{"compound": "the aqueous cleavage of the Si-O bond of SiF3-OHf(OH)3 (a cluster model of a silicate of Hf) by F⁻", "system": "3 further explicit waters, etchant at 1 mol/L, an alternative to the lowest path found, associative path", "method": "r²SCAN-D4/SMD//B3LYP-D4", "remark": "this method missed its lab check; the metal has fewer neighbors than in many solids, so may react far more easily than its film; the metal may hold too few waters; forms with a further bridge, which can be much lower, were left out", "largest free energy barrier at 25 °C measured from the reactants or any preceding minimum [kJ/mol]": 43.0}
{"compound": "aqueous Si(SiH₃)₂F-H + NH₂O⁻ reaction (Si-H cleavage, Si cluster model)", "system": "3 additional explicit water molecules, 1 M etchant, associative pathway, not the lowest path found", "method": "r²SCAN-D4/SMD//B3LYP-D4", "remark": "this method missed its lab check; rough, as a constrained structure stands in for a saddle", "largest free energy barrier at 25 °C measured from the reactants or any preceding minimum [kJ/mol]": 66.1}
{"compound": "cleavage of the Si–Ge bond by aqueous OH⁻ in the SiH₂(GeH₃)-GeH₃ cluster model of SiGe", "system": "microsolvated by 2 extra waters, 1 mol/L etchant, associative route", "method": "PBE0-D3(BJ)/SMD//B3LYP-D4", "remark": "this method missed its lab check; ωB97M-V's barriers for Ge and SiGe are far above those from measured etch rates", "largest free energy barrier at 25 °C measured from the reactants or any preceding minimum [kJ/mol]": 45.6, "log10 of the per-bond transition state theory rate in s⁻¹ at 25 °C in 1 M etchant": 4.8}
{"compound": "Si-Cl cleavage reaction between the OH⁻ anion and halogen-etched silicon in aqueous media (cluster model: Si(SiH₃)₃-Cl)", "system": "extra explicit waters: 4, etchant: 1 M, mechanism: direct (no adduct), path: alternative to the lowest found", "method": "ωB97M-V/SMD//B3LYP-D4", "remark": "this method missed its lab check; rough, as a constrained structure stands in for a saddle", "largest free energy barrier at 25 °C measured from the reactants or any preceding minimum [kJ/mol]": 32.0}
{"compound": "H₃O⁺-mediated Si–O bond hydrolysis in SiF₃–OSi(OH)₃ (SiO₂ cluster model) in aqueous solution", "system": "2 additional explicit water molecules, 1 M etchant, associative pathway, not the lowest path found", "method": "r²SCAN-D4/SMD//B3LYP-D4", "remark": "this method missed its lab check; probably too high, as the hydronium must stay beside the bond", "largest free energy barrier at 25 °C measured from the reactants or any preceding minimum [kJ/mol]": 74.2}
{"compound": "SiF₃-C₂H₅ cluster (modelling a low-k film, as deposited or after a plasma) undergoing H₃O⁺-assisted hydrolysis of its Si-C bond in water", "system": "microsolvated by 3 extra waters, 1 mol/L etchant, associative route", "method": "r²SCAN-D4/SMD//B3LYP-D4", "remark": "this method missed its lab check; probably too high, as the hydronium must stay beside the bond", "largest free energy barrier at 25 °C measured from the reactants or any preceding minimum [kJ/mol]": 161.4, "log10 of the per-bond transition state theory rate in s⁻¹ at 25 °C in 1 M etchant": -15.5}
{"compound": "the aqueous oxidation of the Si-H bond of SiH2(SiH3)-H (a cluster model of silicon) by peracetic acid", "system": "3 further explicit waters, etchant at 1 mol/L, an alternative to the lowest path found, multistep oxidation", "method": "DLPNO-CCSD(T)/CBS//B3LYP-D4 plus ωB97M-V/SMD solvation", "remark": "this method missed its lab check", "largest free energy barrier at 25 °C measured from the reactants or any preceding minimum [kJ/mol]": 145.8}
{"compound": "Si–N bond cleavage by H2O, aided by H₂PO₄⁻(aq), in the Si(NH₂)₃-N(SiH₃)₂ cluster model of silicon nitride", "system": "microsolvated by 3 extra waters, 1 mol/L etchant, associative route", "method": "PBE0-D3(BJ)/SMD//B3LYP-D4", "remark": "this method missed its lab check; another of the molecules may react from a side branch more easily; a lower path may exist; ωB97M-V's Si-N barriers are far below those from measured etch rates", "largest free energy barrier at 25 °C measured from the reactants or any preceding minimum [kJ/mol]": 46.0, "log10 of the per-bond transition state theory rate in s⁻¹ at 25 °C in 1 M etchant": 4.7}
{"compound": "aqueous reaction of H₂SO₅ with GeH(GeH₃)(OH)-GeH₃ (a model cluster for germanium) that oxidizes the Ge–Ge bond", "system": "3 extra explicit H2O, preassociated etchant at 1 mol/L, multistep oxidation", "method": "PBE0-D3(BJ)/SMD//B3LYP-D4", "remark": "this method missed its lab check; B3LYP-D4 and ωB97M-V disagree, so the saddle may be misplaced; ωB97M-V's barriers for Ge and SiGe are far above those from measured etch rates", "largest free energy barrier at 25 °C measured from the reactants or any preceding minimum [kJ/mol]": 88.9, "log10(k_Eyring/s⁻¹) per bond at 25 °C with 1 mol/L pre-associated etchant": -2.8}
{"compound": "the aqueous oxidation of the Si-C bond of Si(OH)2F-CH3 (a cluster model of a low-k organosilicate) by peracetic acid", "system": "3 further explicit waters, etchant at 1 mol/L, an alternative to the lowest path found, multistep oxidation", "method": "r²SCAN-D4/SMD//B3LYP-D4", "remark": "this method missed its lab check", "largest free energy barrier at 25 °C measured from the reactants or any preceding minimum [kJ/mol]": 93.9}
{"compound": "the aqueous cleavage of the Sn-O bond of Sn(OH)3-OSn(OH)3 (a cluster model of SnO2) by F⁻", "system": "6 further explicit waters, etchant at 1 mol/L, a path on which the metal first binds the new group", "method": "ωB97M-V/SMD//B3LYP-D4", "remark": "this method missed its lab check; rough, as its top isn't a saddle; the metal has fewer neighbors than in many solids, so may react far more easily than its film; the metal may hold too few waters; ωB97M-V's barriers on metals are below measured ones; forms with a further bridge, which can be much lower, were left out", "largest free energy barrier at 25 °C measured from the reactants or any preceding minimum [kJ/mol]": 46.1, "log10 of the per-bond transition state theory rate in s⁻¹ at 25 °C in 1 M etchant": 4.7}
{"compound": "aqueous acid hydrolysis (H₃O⁺) of the Si-O bond joining Si(CH₂CH₂CF₃)(CH₃)₂ and OSiH₃ in a silylated-oxide or low-k-film cluster model", "system": "microsolvated by 3 extra waters, 1 mol/L etchant, associative route", "method": "ωB97M-V/SMD//B3LYP-D4", "remark": "this method missed its lab check; probably too high, as the hydronium must stay beside the bond", "largest free energy barrier at 25 °C measured from the reactants or any preceding minimum [kJ/mol]": 97.6, "log10 of the per-bond transition state theory rate in s⁻¹ at 25 °C in 1 M etchant": -4.3, "log10 k_Eyring (second order, per bond, k in L mol⁻¹ s⁻¹, dilute limit, 25 °C)": -4.3}
{"compound": "Ti–N bond cleavage in TiF₃-NHTi(OH)₃ (a cluster model of an oxidized titanium nitride surface) by HF₂⁻ in aqueous solution", "system": "explicit solvation by 3 extra H2O, etchant conc. 1 M, alternate mechanism to the lowest found, via initial addition of the new ligand to the metal", "method": "r²SCAN-D4/SMD//B3LYP-D4", "remark": "this method missed its lab check; rough, as a constrained structure stands in for a saddle; the metal has fewer neighbors than in many solids, so may react far more easily than its film; the metal may hold too few waters; ωB97M-V's barriers on metals are below measured ones; forms with a further bridge, which can be much lower, were left out", "largest free energy barrier at 25 °C measured from the reactants or any preceding minimum [kJ/mol]": 48.9}
{"compound": "SiF₃-CH₂NH₂ cluster (modelling a low-k film, as deposited or after a plasma) undergoing H₃O⁺-assisted hydrolysis of its Si-C bond in water", "system": "microsolvated by 3 extra waters, 1 mol/L etchant, associative route", "method": "r²SCAN-D4/SMD//B3LYP-D4", "remark": "this method missed its lab check", "overall free-energy barrier ΔG‡ (25 °C, largest climb from the reactants or any earlier minimum, even an off-pathway one) [kJ/mol]": 115.9, "log10 of the per-bond transition state theory rate in s⁻¹ at 25 °C in 1 M etchant": -7.5}
{"compound": "Si–N bond-breaking reaction between H₃PO₄ and SiF₃-NHSiF₃ (silicon nitride in the cluster approximation) under aqueous conditions", "system": "3 additional explicit water molecules, 1 M etchant, associative pathway, not the lowest path found", "method": "ωB97M-V/SMD//B3LYP-D4", "remark": "this method missed its lab check; ωB97M-V's Si-N barriers are far below those from measured etch rates", "largest free energy barrier at 25 °C measured from the reactants or any preceding minimum [kJ/mol]": 49.3}
{"compound": "the aqueous cleavage of the Ga-N bond of GaCl2(H2O)-NHGa(OH)2(H2O) (a cluster model of GaN) by H2O2 (keeping its O-O bond)", "system": "3 further explicit waters, etchant at 1 mol/L, a path on which the metal first binds the new group", "method": "LC-ωPBE-D3(BJ)/SMD//B3LYP-D4", "remark": "this method missed its lab check; the metal has fewer neighbors than in many solids, so may react far more easily than its film; the metal may hold too few waters; ωB97M-V's barriers on metals are below measured ones; forms with a further bridge, which can be much lower, were left out", "largest free energy barrier at 25 °C measured from the reactants or any preceding minimum [kJ/mol]": 86.4, "log10 of the per-bond transition state theory rate in s⁻¹ at 25 °C in 1 M etchant": -2.3}